Simulation summary

2H-aluminum nitride, Ti dopant on an Al site neighboring a C dopant on a N site, charge +1, spin 1/2, about C3v symmetry, nucleus: Al with 4 N at 1.89 to 1.90 Å, 2.97 Å from the atom with the most spin; HSE06 (remark: the isotropic part lacks core polarization); smallest-magnitude principal value of the ²⁷Al hyperfine tensor 8.67 MHz; ²⁷Al principal hyperfine constant A_ii (middle in magnitude) 8.67 MHz; largest-magnitude principal value of the ²⁷Al hyperfine tensor 9.86 MHz